Simulation summary

| Crystal | Symmetry | Case | Theory | Remark | Formation energy per atom relative to the parent bulk crystal at 0 K [eV atom⁻¹] | Surface excess energy based on nominal area at 0 K [J m⁻²] |
|---|---|---|---|---|---|---|
| Ag | Fm-3m | free-standing 0.47 nm thick (111) film, 2 atomic layers | PBEsol on rescaled r2SCAN geometries | not checked against measurements | 0.442 | 0.99 |